{"compound": "trigonal ZrTi₂N₃", "space_group": "P3̄m1, no. 164", "system": "(101̄0) slab, 5.3 Å film", "method": "r2SCAN meta-GGA", "calculated band gap [eV]": 0.00}